According to HSE06+D3(BJ), a molybdenum vacancy near the interface of amorphous HfO2 on monolayer MoS2 (3.1 Å into monolayer MoS2 from interface 2, site bonded to 6 S) (remark: one site in one model; a metastable level; the carrier is trapped on other atoms nearby; not converged with the cell's size; this method missed its lab check; includes rebonding) has a vertical level above valence band of monolayer MoS2 (charge +1 to 0) of 1.65 eV, a relaxation energy after the vertical transition (charge +1 to 0) of 0.39 eV, a vertical level above valence band of monolayer MoS2 (charge 0 to +1) of 0.11 eV, a relaxation energy after the vertical transition (charge 0 to +1) of 1.16 eV and a mass-weighted displacement ΔQ between the charge states (+1/0) of 13.6 amu^½ Å.